DFT-PBE run on (11-20)-oriented TaVC2 surface [R-3m, No. 166], 7.7-Å-thick slab finished: DOS within ~0.2 eV of EF = 0.645 states/eV per atom
PET-OMAD-S (machine-learned potential) run on (0 1 0)-oriented PdPtGeSi surface [Pmc2_1, No. 26], 12.2-Å-thick slab (remark: doubtful: the cell's symmetry or starting geometry may have kept it from a lower structure) finished: specific surface energy = 1.7 J/m2
DFT-PBEsol run on AlAuLi2As2 [R3m, No. 160], neutral Au_Al defect, 24-atom supercell, elemental reference states finished: energy of formation = 0.1 eV
DFT-PBEsol run on (0 0 1)-oriented ordered Sn0.5Ge0.5O2 surface [P-42_1m, No. 113], 12.2-Å-thick slab finished: CBM depth below vacuum = 5.8 eV